Simulation summary

| Formula | Space group | Case | Functional | Remark | Result |
|---|---|---|---|---|---|
| LaLi₂In | Fm3̄m | - | GGA-PBE | without LO-TO splitting | ω_max(Γ) 329 cm^-1 |
| Cd5S4Se | R3m | -1.6% biaxial strain in the (10-10) plane | Stillinger-Weber (force field) | - | volume 24.8 A^3/atom |
| hafnium germanate (HfGeO₄) | Cmmm | keeping the TiGeO₄ lattice | PBE+U | - | minimum optical phonon frequency ω_min at the Γ point (imaginary modes negative) -46.57 cm^-1 |
| Ba2TiPbO6 | Amm2 | +3% biaxial strain in the (001) plane | TPSS | - | electron effective mass 0.47 m_e |